Computed values

CdBeSi$_2$P$_4$ [I$\bar{4}$], at 16 GPa | GGA-PBE (remark: doubtful) | average ε$_∞$: 10.79 | long-wavelength refractive index n$_∞$ averaged over polarisation directions: 3.285